Simulation summary

| formula | space group | functional | average electron speed at the Fermi level [10⁵ m/s] |
|---|---|---|---|
| cubic Al2CoFe | Fm-3m | DFT-PBEsol | 3.053 |